DFT results

compound  space group  case  functional  remark  result
CuBSeS  No. 9  Se antisite on the B site (Se<sub>B</sub>), at the chemical potential limit most favorable to the defect  r2SCAN with HSE06 band edges  -  formation energy E<sub>f</sub> of the defect with charge 0 for a Fermi level at the top of the valence band 3.33 eV; formation energy E<sub>f</sub> of the defect with charge -1 for a Fermi level at the top of the valence band 4.43 eV; formation energy E<sub>f</sub> of the defect with charge -2 for a Fermi level at the top of the valence band 6.35 eV; formation energy E<sub>f</sub> of the defect with charge -3 for a Fermi level at the top of the valence band 8.73 eV
Ba<sub>2</sub>Zr<sub>7</sub>O<sub>16</sub>  No. 148  vacancy on the O sublattice (V<sub>O</sub>), 18f site at (0.01, 0.29, 0.14), most favorable growth conditions for the defect  r2SCAN with HSE06 band edges  further charges may be stable  formation energy E<sub>f</sub> of the defect with charge +2 for a Fermi level at the top of the valence band -6.70 eV; formation energy E<sub>f</sub> of the defect with charge +1 for a Fermi level at the top of the valence band -3.01 eV; formation energy E<sub>f</sub> of the defect with charge 0 for a Fermi level at the top of the valence band 0.96 eV
Cu<sub>2</sub>SiSeS<sub>2</sub>  No. 44  vacancy on the Cu sublattice (V<sub>Cu</sub>), at the chemical potential limit most favorable to the defect  r2SCAN with HSE06 band edges  -  formation energy E<sub>f</sub> of the defect with charge 0 for a Fermi level at the top of the valence band 0.83 eV; formation energy E<sub>f</sub> of the defect with charge -1 for a Fermi level at the top of the valence band 0.89 eV
anti-bixbyite magnesium phosphide  -  Cu substituting for Mg (Cu<sub>Mg</sub>), at the chemical potential limit most favorable to the defect  r2SCAN with HSE06 band edges  -  formation energy E<sub>f</sub> of the defect with charge +3 for a Fermi level at the top of the valence band 1.32 eV; formation energy E<sub>f</sub> of the defect with charge +2 for a Fermi level at the top of the valence band 1.18 eV; formation energy E<sub>f</sub> of the defect with charge +1 for a Fermi level at the top of the valence band 1.06 eV; formation energy E<sub>f</sub> of the defect with charge 0 for a Fermi level at the top of the valence band 1.40 eV; formation energy E<sub>f</sub> of the defect with charge -1 for a Fermi level at the top of the valence band 2.35 eV
Sr2GaTaO6  I4/m  F on O's site, site 8h at 0.22 0.28 0, in the growth that favours it most  r2SCAN with HSE06 band edges  further charges may be stable  formation energy E<sub>f</sub> of the defect with charge +1 for a Fermi level at the top of the valence band -2.54 eV; formation energy E<sub>f</sub> of the defect with charge 0 for a Fermi level at the top of the valence band 2.12 eV; formation energy E<sub>f</sub> of the defect with charge -1 for a Fermi level at the top of the valence band 8.23 eV; formation energy E<sub>f</sub> of the defect with charge -2 for a Fermi level at the top of the valence band 13.45 eV; formation energy E<sub>f</sub> of the defect with charge -3 for a Fermi level at the top of the valence band 19.11 eV
beta-magnesium pyrophosphate  No. 12  interstitial H (H<sub>i</sub>), at the chemical potential limit most favorable to the defect  r2SCAN with HSE06 band edges  -  formation energy E<sub>f</sub> of the defect with charge +1 for a Fermi level at the top of the valence band -2.14 eV; formation energy E<sub>f</sub> of the defect with charge -1 for a Fermi level at the top of the valence band 6.55 eV
LiTiF<sub>5</sub>  No. 15  Ta substituting for Ti (Ta<sub>Ti</sub>), at the chemical potential limit most favorable to the defect  r2SCAN with HSE06 band edges  further charges may be stable  formation energy E<sub>f</sub> of the defect with charge +1 for a Fermi level at the top of the valence band -4.20 eV; formation energy E<sub>f</sub> of the defect with charge 0 for a Fermi level at the top of the valence band 0.39 eV
stannite-type CuZn<sub>2</sub>InS<sub>4</sub>  -  Zn antisite on the In site (Zn<sub>In</sub>), at the chemical potential limit most favorable to the defect  r2SCAN with HSE06 band edges  further charges may be stable  formation energy E<sub>f</sub> of the defect with charge 0 for a Fermi level at the top of the valence band 0.79 eV; formation energy E<sub>f</sub> of the defect with charge -1 for a Fermi level at the top of the valence band 1.17 eV
CoSb2-type rhodium diphosphide  -  Si substituting for P (Si<sub>P</sub>), Wyckoff position 4e (0.17, 0.12, 0.81), at the chemical potential limit most favorable to the defect  r2SCAN with HSE06 band edges  -  formation energy E<sub>f</sub> of the defect with charge 0 for a Fermi level at the top of the valence band 1.05 eV; formation energy E<sub>f</sub> of the defect with charge -1 for a Fermi level at the top of the valence band 1.06 eV
pseudowollastonite (CaSiO3)  C2/c  Li on Ca's site, site 4e at 0 0.66 0.25, in the growth that favours it most  r2SCAN with HSE06 band edges  further charges may be stable  formation energy E<sub>f</sub> of the defect with charge 0 for a Fermi level at the top of the valence band 2.06 eV; formation energy E<sub>f</sub> of the defect with charge -1 for a Fermi level at the top of the valence band 3.84 eV
YMgInS<sub>4</sub>  No. 74  In antisite on the Mg site (In<sub>Mg</sub>), at the chemical potential limit most favorable to the defect  r2SCAN with HSE06 band edges  further charges may be stable  formation energy E<sub>f</sub> of the defect with charge +1 for a Fermi level at the top of the valence band -1.75 eV; formation energy E<sub>f</sub> of the defect with charge 0 for a Fermi level at the top of the valence band -0.05 eV
SrCa<sub>2</sub>Se<sub>3</sub>  No. 164  Sr antisite on the Ca site (Sr<sub>Ca</sub>), at the chemical potential limit most favorable to the defect  r2SCAN+rVV10 with HSE06 band edges  -  formation energy E<sub>f</sub> of the defect with charge 0 for a Fermi level at the top of the valence band 0.08 eV